DFT results

SnCaO2S (P4/mmm), at a pressure of 3 GPa by PET-OMAD-S (machine-learned potential) → volume per atom 16.0 Å³ per atom
Ba2HfO4 (I4/mmm) by PBE → volume per atom 17.1 Å³ per atom
Pb3Se2Te (C2/m), (001)-plane biaxial strain: +1% by LDA → volume per atom 29.5 Å³ per atom
hafnium titanium oxide Hf2TiO6 (P-3m1), at a pressure of 15 GPa by CHGNet 0.3.0 (machine-learned potential) → volume per atom 9.8 Å³ per atom
Ru-Ir-Ni compound Ru4IrNi3 (Fmm2), (010)-plane biaxial strain: -1% by PBEsol → volume per atom 12.3 Å³ per atom
Ru-Pt-Ni compound Ru2PtNi (P2/m), at a pressure of 6 GPa by optB88-vdW → volume per atom 13.4 Å³ per atom
hafnium titanium nitride HfTi7N8 (P2/m), (100)-plane biaxial strain: -1.5% by GFN1-xTB (tight binding) → volume per atom 9.1 Å³ per atom
lanthanum scandium fluoride LaScF6 (P2/m) by PET-MAD-S 1.6 (machine-learned potential) → volume per atom 14.8 Å³ per atom
In2GaAlP4 (P3m1), P3m1 order with 10% unlike pairs by PBE → volume per atom 23.6 Å³ per atom
HgPb2SeTe2 (P3m1) by SevenNet-0 (machine-learned potential) → volume per atom 41.4 Å³ per atom
Pt-Cu-Al compound Pt2CuAl (P4/mmm), +3% uniaxial strain parallel to [110] by PET-OMAD-S (machine-learned potential) → volume per atom 13.7 Å³ per atom
cadmium tin molybdenum oxide CdSnMoO6 (P312) by PBE → volume per atom 13.3 Å³ per atom
Cu2SSe (P-6m2), at a pressure of 3 GPa by WC → volume per atom 17.8 Å³ per atom
Ga4AlP5 (R3m), -2.25% biaxial strain in the (0001) plane by PET-OMat-S (machine-learned potential) → volume per atom 20.1 Å³ per atom
zirconium molybdenum nitride ZrMoN2 (R-3m) by PBEsol → volume per atom 10.8 Å³ per atom
PbSiGe2 (P3m1), at a pressure of 3 GPa by PET-MAD-S 1.6 (machine-learned potential) → volume per atom 25.1 Å³ per atom